Computed values

When the Si_As–Sn_Ga pair in gallium arsenide (q = 0, C3v) is calculated with DFT (r2SCAN), the average Si–Ga bond length (3 bonds of the defect Si, 64-site supercell, single k-point) is 2.374 Å and the net μ_spin is 0 Bohr magnetons.